Simulation summary

| formula | space group | system | theory | remark | result | experiment |
|---|---|---|---|---|---|---|
| Cs2Pd3Se4 | Fmmm | - | PBEsol | - | Hill shear modulus 8.97 GPa; isotropic Young's modulus in the Voigt–Reuss–Hill (VRH) scheme 23.35 GPa; νH 0.301; longitudinal sound speed in the polycrystalline material 2.318 km s⁻¹; transverse wave speed cT in a polycrystalline solid 1.236 km s⁻¹ | - |
| BrCl5K3Lu | P1 | - | HSE06 | - | me* 0.44 m0 | - |
| BeTe2Zn | Pmn2_1 | -1.2% axial strain in the [001] direction | r2SCAN0 | - | calculated energy gap 3.49 eV | - |
| SrZrAs2O8 | C2/m | - | r2SCAN | - | volume per atom 15.0 Å³/atom | - |
| Al2AsGa2In2Sb5 | P1 | - | HSE06 | - | average bond length from Sb to its 4 closest atoms 2.717 angstrom | - |
| ordered In0.8Al0.2N | Imm2 | -1.2% axial strain in the [010] direction | PBEsol | - | volume per atom 14.3 Å³/atom | - |
| SnGe2C5 | R3m | - | GFN1-xTB (tight binding) | - | minimum optical phonon frequency ω_min at the Γ point (imaginary modes negative) 73.30 cm-1 | - |
| SSc2Te2 | R-3m | - | vdW-DF-C09 | - | D(E) averaged from about 0.2 eV below to about 0.2 eV above EF 0.236 states/eV per atom | - |
| AuCsMgTe2 | Cmme | +3% biaxial strain parallel to (010) | SevenNet-0 (machine-learned potential) | without LO-TO splitting | highest optical phonon frequency at Γ 232 cm-1 | - |
| F2O2PY | P-4m2 | - | PBEsol | - | heat of formation -2.41 eV atom⁻¹ | - |
| Ga2InP3 | Cmc2_1 | - | PET-OMAD-S (machine-learned potential) | - | heat of formation -0.32 eV atom⁻¹ | - |
| Cl6NaRb2Tl | R-3 | - | HISS | without LO-TO splitting | highest optical phonon frequency at Γ 282 cm-1 | - |
| AlO2STi4 | P-6m2 | - | r2SCAN | - | ρ_calc 4.711 g/cm^3; mean NN distance 2.270 angstrom; lattice parameter a 2.974 angstrom; cell parameter along the c axis 13.00 angstrom; average nearest-neighbor distance at the 6-coordinate O site 2.167 angstrom | - |
| SnZrSe4 | I-4 | - | LDA | doubtful: it includes the strain energy of another functional's geometry | heat of formation -0.53 eV atom⁻¹ | - |
| AuCrZr2 | Fm-3m | at the lattice parameters of Zr2MoAu | PET-OMat-S (machine-learned potential) | - | minimum optical phonon frequency ω_min at the Γ point (imaginary modes negative) 98.19 cm-1 | - |
| ordered In0.25Al0.75P0.75As0.25 | P3m1 | at the lattice parameters of GaAl3P3As | DD-RSH-CAM | - | calculated energy gap 2.16 eV | - |
| COTa2 | P4/mmm | at the lattice parameters of Zr2CO | r2SCAN+rVV10 | - | D(E) averaged from about 0.2 eV below to about 0.2 eV above EF 0.541 states/eV per atom; mean Fermi speed 5.918 10⁵ m/s | - |
| ordered Hf0.5Zr0.25Ti0.25O2 | Cmm2 | +2.4% biaxial strain parallel to (001) | r2SCAN | - | total energy per atom referenced to zero strain 15.61 meV atom⁻¹; average in-plane stress (σxx + σyy)/2 (tensile > 0) 8.310 GPa | - |
| PbSSe2TeZn3 | Cm | - | PBEsol+D3 | - | harmonic average of the effective mass of holes over crystal directions 0.620 m0 | - |
| C3GeSi4 | Pmm2 | pressure: 6 GPa | SevenNet-0 (machine-learned potential) | - | volume per atom 12.1 Å³/atom | - |
| ordered AlAs0.25Sb0.75 | R3m | - | MACE-MPA-0 (machine-learned potential) | - | minimum optical phonon frequency ω_min at the Γ point (imaginary modes negative) 43.79 cm-1 | - |
| ordered Sc0.5In0.25Al0.25N | Pm | - | mTASK | - | me* 0.28 m0 | - |
| ordered In0.25Ga0.75As | P-4m2 | - | MS2 | - | volume per atom 24.0 Å³/atom | - |
| AuBaBiSr | F-43m | - | HSE06 | - | calculated minimum direct energy gap 1.175 eV | - |
| Ag3AsS2Te2 | C2 | at the lattice parameters of Ag3SbS2Te2 | HISS | - | calculated energy gap 1.27 eV | - |
| C40 Si2Ta | - | - | r2SCAN | - | bulk resistivity at room temperature 29.9 μΩ cm | resistivity = 46 μΩ cm |
| alpha-AlC2Ti3 | - | - | PBEsol | - | phonon-limited basal-plane resistivity at room temperature 11.80 μΩ cm; 300 K lattice-scattering resistivity along c 61.74 μΩ cm; electron-phonon coupling parameter 0.185; conduction-electron mean free path at room temperature 12.16 nm | resistivity = 35.3 μΩ cm (MAX phase, 300 K, residual resistivity ratio 1.95), resistivity = 99 μΩ cm (ceramic, along c) |
| Ni6SnTa | P4/mmm | - | HISS | - | minimum optical phonon frequency ω_min at the Γ point (imaginary modes negative) 118.1 cm-1 | - |
| B1 OZn | - | -1.5% axial strain in the [001] direction | HSE06 | - | calculated minimum direct energy gap 3.733 eV | unstrained OZn (wurtzite, P63mc): band gap = 3.37 eV |
| ordered Sc0.25Ga0.5Al0.25N | I-4 | - | PBEsol | - | static dielectric constant ε0 10.9 | - |
| YGaF6 | R-3 | on the lattice of InGaF6 | r2SCAN | - | calculated minimum direct energy gap 8.097 eV | - |
| CuNb8 | I4/mmm | - | HSE06 | - | calculated energy gap 0.00 eV | - |